{"formula": "monoclinic In2ZnBa8", "sg": "C2/m, #12", "xc": "r²SCAN", "remark": "metallic, and in good metals electrons carry most of the heat", "bulk over shear modulus": 1.50, "longitudinal sound speed [km/s]": 2.39, "transverse sound speed [km/s]": 1.42, "mean sound speed [km/s]": 1.57, "Debye temperature [K]": 130, "minimum lattice thermal conductivity [W/(m K)]": 0.23}
{"formula": "Sr2Pd4InGe3", "sg": "P-4m2", "xc": "r²SCAN", "remark": "metallic, and in good metals electrons carry most of the heat", "bulk over shear modulus": 3.17, "longitudinal sound speed [km/s]": 4.10, "transverse sound speed [km/s]": 1.93, "mean sound speed [km/s]": 2.17, "Debye temperature [K]": 236, "minimum lattice thermal conductivity [W/(m K)]": 0.59}